Simulation summary

YbTiWO6 (P4mm), on the lattice of YbHfWO6 / DFT-PBE / N(E) within ~0.2 eV of EF: 0.570 states/eV per atom
Al3Ti3C4 (P3m1, #156), at the lattice parameters of Hf3Ti3C4 / DFT (LDA) / N(E) within ~0.2 eV of EF: 0.597 states/eV per atom
TiWGe (P-62m) / DFT-r2SCAN / N(E) within ~0.2 eV of EF: 0.765 states/eV per atom
MgCu2-type ScAl2, at 10 GPa / DFT-PBEsol / N(E) within ~0.2 eV of EF: 0.596 states/eV per atom
La2MnCoSi2 (P-4m2, #115), +2% equibiaxial strain in (001), other strain components zero / PW91 / N(E) within ~0.2 eV of EF: 0.889 states/eV per atom / spin polarization P close to the Fermi level: -33.75 % / maximum spin magnetic moment on a single atom: 1.272 μB
Hf2Ti2VSi3 (Pm, #6), -0.75% equibiaxial strain in (010) / DFT-PBE / N(E) within ~0.2 eV of EF: 0.685 states/eV per atom / spin polarization P close to the Fermi level: 2.39 % / maximum spin magnetic moment on a single atom: 0.456 μB / E(ε) − E(0): 1.154 meV/atom / average of the two in-plane principal stresses (tension taken as positive): -1.478 GPa
HfTa2Nb2C5 (R-3m, #166) / DFT-r2SCAN / N(E) within ~0.2 eV of EF: 0.258 states/eV per atom
LaFeO3 (R-3c, #167), at 8 GPa / DFT-PBE / N(E) within ~0.2 eV of EF: 0.525 states/eV per atom / spin polarization P close to the Fermi level: -65.43 % / maximum spin magnetic moment on a single atom: 2.354 μB [measured: LaFeO3 (Pnma) at ambient pressure: ordered moment 4.6 μB (for Fe)]
CuPt-type GaAs0.5Sb0.5, -2.25% equibiaxial strain in (0001), other strain components zero / DFT-PBEsol / N(E) within ~0.2 eV of EF: 0.022 states/eV per atom / E(ε) − E(0): 12.95 meV/atom / average of the two in-plane principal stresses (tension taken as positive): -3.645 GPa
InGaAsBi (Pmm2, #25) / DFT-PBEsol (remark: doubtful) / N(E) within ~0.2 eV of EF: 0.084 states/eV per atom
Nb2C (P-3m1) / DFT-PBEsol / N(E) within ~0.2 eV of EF: 0.479 states/eV per atom
κ-Fe3AlC (Pm-3m) / DFT-PBEsol / N(E) within ~0.2 eV of EF: 0.984 states/eV per atom / spin polarization P close to the Fermi level: -53.01 % / maximum spin magnetic moment on a single atom: 1.055 μB